DFT results

Within SOGGA, Ti2Fe3S4 (Cm) is found to have a ΔH_f of -0.8 eV atom⁻¹. Zn4SSe2Te (Cm) was studied in HSE06, where its ΔH_f equals -0.8 eV atom⁻¹.